First-principles data

monoclinic SbAsTe3 (P21/m) | PET-OMat-S (machine-learned potential) | volume 33.2 Å3/atom
monoclinic C5FeSe5 (C2/c), +1% biaxial strain in the (100) plane | rVV10 | volume 24.5 Å3/atom
monoclinic RbCsI2O6 (Pm) | HSE | volume 20.1 Å3/atom
BaLuTe2F (P4/mmm) | LDA | volume 28.6 Å3/atom